Calculated properties

With MN15, we obtain for zincblende cadmium(II) selenide (#216) (-3% uniaxial strain along [111]) a calculated band-gap energy of 2.40 eV. In experiments on unstrained CdSe (zincblende, F-43m), the band gap is 1.7 eV (300 K). Calculations on In3Ga2AlP6 (#21) with GW (G₀W₀@r2SCAN) yield a calculated lowest direct band-gap energy E_dir of 2.065 eV. With GGA-PBEsol, we obtain for ScZrZn6 (#187) a DOS within ~0.2 eV of EF of 0.389 states/eV per atom, a Hill shear modulus of 28.64 GPa, a VRH-averaged elastic modulus E of 78.60 GPa, an elastic stiffness constant C11 of 129.1 GPa, an elastic stiffness constant C12 of 107.8 GPa and an elastic stiffness constant C13 of 62.18 GPa. With GGA-PBEsol, we obtain for antiperovskite La3InO a volume of 25.2 A^3/atom. With HSE, we obtain for ZrGe (zirconium monogermanide) (#225) (remark: doubtful: it includes the strain energy of another functional's geometry) a formation enthalpy of -0.85 eV/atom. Calculations on MoPtNi2 (#139) with HSE12s yield a calculated band-gap energy of 0.00 eV. Calculations on Ga6PAs5 (#21) (on the lattice of Al6PAs5) with HSE yield a calculated band-gap energy of 1.52 eV. With vdW-DF2, we obtain for MgGeN2 (magnesium germanium nitride) (#166) a volume of 15.3 A^3/atom. Calculations on MnFe2Si (Fm-3m) (+1.5% uniaxial strain along [001], other dimensions held) with AM05 yield a DOS within ~0.2 eV of EF of 0.996 states/eV per atom, an average vF of 1.319 10⁵ m/s, a degree of spin polarisation around EF of 97.41 %, a largest local spin magnetic moment μ_spin of 2.477 μ_B, a strain-induced change in total energy of 2.044 meV/atom and an axial stress under uniaxial loading (tensile positive) of 4.449 GPa. With r2SCAN-L, we obtain for NaIH6 (#166) (remark: doubtful) an average electron effective mass of 0.34 mₑ. Calculations on LiYS2 (#122) with r2SCAN+rVV10 yield an average electron effective mass of 0.79 mₑ. With PET-OMAD-S (machine-learned potential), we obtain for MoSnO4 (P213) a volume of 16.3 A^3/atom. With SCAN, we obtain for Mo2GeSi3 (#123) a volume of 13.7 A^3/atom. With r²SCAN, we obtain for NiPt3Si8 (#221) a volume of 15.3 A^3/atom. With MACE-MPA-0 (machine-learned potential), we obtain for antiperovskite manganese copper nitride (remark: not the ground state) a volume of 11.1 A^3/atom. Calculations on Ag5Si (P-62m) with GGA-PBEsol yield a DOS within ~0.2 eV of EF of 0.337 states/eV per atom.